compound & symmetry & case & observed & functional & result \\
\hline
Ir3Si2 & P-3m1 & - & - & isotropic Eliashberg theory in r2SCAN & superconducting temperature by isotropic Eliashberg theory 0.0 K \\
PdLi2H3 & C2/m & spin-orbit: if heavy & - & isotropic Eliashberg theory in r2SCAN & superconducting temperature by isotropic Eliashberg theory 0.0 K \\
Ta2WC3 & P63/mmc & spin-orbit: if heavy & - & Eliashberg theory (on r2SCAN's linear response, with PBEsol's spin-orbit correction) & superconducting temperature by isotropic Eliashberg theory 4.0 K; superconducting temperature by anisotropic Eliashberg theory in r2SCAN, with any correction for spin-orbit coupling 4.4 K; electron-phonon coupling λ 0.63; logarithmic mean energy of the phonons that couple in r2SCAN, with any correction for spin-orbit coupling 21.9 meV; Sommerfeld coefficient γ in r2SCAN, with any correction for spin-orbit coupling 5.39 mJ/(mol K²); London penetration depth without defects in r2SCAN, with any correction for spin-orbit coupling 71 nm \\
Re2WBaN6 & Amm2 & spin-orbit: if heavy & - & Eliashberg theory (on r2SCAN's linear response, with PBEsol's spin-orbit correction) & superconducting temperature by isotropic Eliashberg theory 7.7 K; superconducting temperature by anisotropic Eliashberg theory in r2SCAN, with any correction for spin-orbit coupling 8.5 K; electron-phonon coupling λ 0.73; logarithmic mean energy of the phonons that couple in r2SCAN, with any correction for spin-orbit coupling 26.0 meV; Sommerfeld coefficient γ in r2SCAN, with any correction for spin-orbit coupling 22.37 mJ/(mol K²); London penetration depth without defects in r2SCAN, with any correction for spin-orbit coupling 116 nm \\
HfZrN2 & P63/mmc & - & - & isotropic Eliashberg theory in r2SCAN & superconducting temperature by isotropic Eliashberg theory 0.0 K \\
kotulskite (palladium monotelluride) & P63/mmc & - & superconducting temperature 3.85 K (B8_1) & isotropic Eliashberg theory in PBEsol & superconducting temperature by isotropic Eliashberg theory 3.0 K \\
MoNb5B12 & P6/mmm & - & - & isotropic Eliashberg theory in PBEsol & superconducting temperature by isotropic Eliashberg theory 16.8 K \\
MoNb4ScB12 & P6/mmm & spin-orbit: if heavy & - & isotropic Eliashberg theory in r2SCAN & superconducting temperature by isotropic Eliashberg theory 20.3 K \\